First-principles data

Within r2SCAN+rVV10, Gd substituting for Ge in Ge$_{4}$SeS$_{3}$ (space group P$\bar{1}$) (chemically ordered alloy, 2i site, 3 S neighbors, mean bond length 2.44 Å) is found to have a shortest Gd–S bond length, q = +1 of 2.77 Å and an off-centre displacement of the Gd atom at charge +1 of 0.51 Å.